Within DFT (r2SCAN), ZrRh2Al5 (I4/mmm) is found to have a partial DOS of Zr 4d states at EF per eV and Zr atom of 1.27, a partial DOS of Rh 4d states at EF per eV and Rh atom of 0.70 and a partial DOS of Al 3p states at EF per eV and Al atom of 0.22.
Within DFT (r2SCAN), NbHfSb (Pmmn) is found to have a partial DOS of Hf 5d states at EF per eV and Hf atom of 0.48, a partial DOS of Nb 4d states at EF per eV and Nb atom of 0.50, a partial DOS of Sb 5s states at EF per eV and Sb atom of 0.010 and a partial DOS of Sb 5p states at EF per eV and Sb atom of 0.052.